Simulation summary

* Cl-terminated Si0.5Ge0.5(100)-(2×1) (one Cl per dimer atom), recoil ejection of GeCl from the surface, kick 50° from the outward normal at a random open azimuth to the group GeCl as a whole, which has 2 Ge-Ge and 1 Ge-Si bonds to the surface and whose Ge lies 2.05 Å below the highest atom, 1.22 nm² cell at 0 K, one trajectory after a recoil of 8.153 eV: r²SCAN molecular dynamics greatest force pulling the GeCl back 2.49 eV/Å, rise of the GeCl at the greatest force 0.790 Å, angle of its flight from the normal (as the GeCl comes clear) 64 degrees, kinetic energy of its lateral motion (as the GeCl comes clear) 1.50 eV, kinetic energy of its rotation and vibration (as the GeCl comes clear) 0.06 eV, kinetic energy of the slab (as the GeCl comes clear) 0.93 eV